Calculated properties

cubic Be4Se3S (space group P-43m, #215) by HSE06@PBE => theoretical E_gap 3.5 eV